First-principles data

r2SCAN meta-GGA run on amorphous phase of InGaZnO4 (270 K/ps quench), O atom (bonded to 3 In; 3.35 Å from the defect) at an O vacancy (charge +2; the missing O was bonded to 1 In and 2 Zn; nearest metals Zn at 2.6 Å, Zn at 2.7 Å, In at 3.1 Å, Zn at 3.5 Å and Ga at 3.6 Å) (remark: such values missed their lab check; a learned potential made the glass; includes a lasting rearrangement of the glass) finished: nuclear quadrupole coupling constant C_Q of ¹⁷O = 5.66 MHz, asymmetry parameter η of the electric field gradient tensor = 0.58